Computed values

- AlxGa1−xAs (x = 0.125)/Al0.5625Ga0.4375As0.9375Sb0.0625 heterostructure (substrate: GaAs(001)): HSE06 + SOC electron barrier from the first layer into the second 0.235 eV, hole barrier from the first layer into the second 0.110 eV, calculated first layer's gap 1.44 eV, calculated second layer's gap 1.78 eV
- GaSb/In0.125Al0.6875Ga0.1875As0.0625Sb0.9375 heterostructure (substrate: GaSb(001)): HSE06 + SOC electron barrier from the first layer into the second 0.456 eV, hole barrier from the first layer into the second 0.289 eV, calculated first layer's gap 0.589 eV, calculated second layer's gap 1.33 eV
- PbHfO3/BaSnO3 heterostructure (substrate: Sr0.5Ca0.5ZrO3(001)): a dielectric-dependent hybrid + SOC (remark: this method failed a lab check: barrier for electrons) electron barrier from the first layer into the second -1.40 eV
- InxGa1−xAs (x = 0.5625)/In0.25Al0.4375Ga0.3125As0.8125P0.1875 heterostructure (substrate: In0.375Al0.625As(001)): HSE06 + SOC electron barrier from the first layer into the second 0.627 eV, hole barrier from the first layer into the second 0.309 eV, calculated first layer's gap 0.625 eV, calculated second layer's gap 1.56 eV
- In0.75Al0.1875Ga0.0625As0.75Sb0.25/GaSb heterostructure (substrate: GaSb(001)): HSE06 + SOC electron barrier from the first layer into the second 0.604 eV, hole barrier from the first layer into the second -0.446 eV, calculated first layer's gap 0.431 eV, calculated second layer's gap 0.589 eV
- β-(InxGa1−x)2O3 (x = 0.125)/β-Ga2O3 heterostructure (substrate: β-Al1.5In0.5O3(001)): a dielectric-dependent hybrid + SOC electron barrier from the first layer into the second 0.164 eV, calculated first layer's gap 4.86 eV, calculated second layer's gap 5.04 eV
- InxGa1−xP (x = 0.5)/In0.5625Al0.4375As0.5P0.5 heterostructure (substrate: GaAs(001)): HSE06 + SOC electron barrier from the first layer into the second 0.0778 eV, hole barrier from the first layer into the second -0.145 eV, calculated first layer's gap 1.94 eV, calculated second layer's gap 1.87 eV
- In0.4375Al0.4375Ga0.125P/GaAs0.375P0.625 on GaAs(001): HSE06 + SOC electron barrier from the first layer into the second 0.0727 eV, hole barrier from the first layer into the second -0.555 eV, calculated first layer's gap 2.16 eV, calculated second layer's gap 1.68 eV
- InxGa1−xSb (x = 0.125)/AlxGa1−xSb (x = 0.9375) heterostructure (substrate: InAs(001)): HSE06 + SOC electron barrier from the first layer into the second 0.459 eV, hole barrier from the first layer into the second 0.460 eV, calculated first layer's gap 0.468 eV, calculated second layer's gap 1.39 eV
- InxGa1−xSb (x = 0.1875)/In0.25Ga0.75As0.3125Sb0.6875 heterostructure (substrate: InAs(001)): HSE06 + SOC electron barrier from the first layer into the second -0.281 eV, hole barrier from the first layer into the second 0.179 eV, calculated first layer's gap 0.439 eV, calculated second layer's gap 0.336 eV
- InxGa1−xSb (x = 0.5)/AlSb heterostructure (substrate: In0.25Al0.75Sb(001)): HSE06 + SOC electron barrier from the first layer into the second 0.644 eV, hole barrier from the first layer into the second 0.456 eV, calculated first layer's gap 0.271 eV, calculated second layer's gap 1.37 eV
- BaxCa1−xZrO3 (x = 0.5)/SrxPb1−xHfO3 (x = 0.5) heterostructure (substrate: KTa0.75Nb0.25O3(001)): a dielectric-dependent hybrid + SOC (remark: this method failed a lab check: barrier for electrons) electron barrier from the first layer into the second -0.446 eV
- In0.25Al0.1875Ga0.5625As/GaP1−xSbx (x = 0.3125) heterostructure (substrate: GaAs(001)): HSE06 + SOC electron barrier from the first layer into the second 0.345 eV, hole barrier from the first layer into the second -0.154 eV, calculated first layer's gap 1.26 eV, calculated second layer's gap 1.46 eV
- InAs0.5P0.5/In0.75Al0.25As on InAs0.6875P0.3125(001): HSE06 + SOC electron barrier from the first layer into the second 0.0952 eV, hole barrier from the first layer into the second -0.0718 eV, calculated first layer's gap 0.761 eV, calculated second layer's gap 0.784 eV
- In0.9375Ga0.0625P0.4375Sb0.5625/InSb on InP0.3125Sb0.6875(001): HSE06 + SOC electron barrier from the first layer into the second 0.219 eV, hole barrier from the first layer into the second -0.345 eV, calculated first layer's gap 0.242 eV, calculated second layer's gap 0.116 eV
- Si0.28125Ge0.59375Sn0.125/Ge heterostructure (substrate: Ge(001)): HSE06 + SOC electron barrier from the first layer into the second -0.0187 eV, hole barrier from the first layer into the second -0.0282 eV, calculated first layer's gap 0.763 eV, calculated second layer's gap 0.716 eV